- amorphous gallium zinc oxide with an atomic Ga:Zn ratio of 5:1, Ga atom (bonded to 4 O; 3.69 Å from the defect) at interstitial H (charge +1; as a hydroxyl; nearest metals Ga at 2.4 Å, Zn at 2.5 Å, Zn at 2.5 Å, Ga at 2.6 Å and Ga at 2.8 Å): DFT (r2SCAN) (remark: such values missed their lab check; a learned potential made the glass; the sign means little, as η is near 1) ⁷¹Ga quadrupolar coupling constant C_Q 12.7 MHz, asymmetry parameter of the nuclear quadrupole interaction 0.96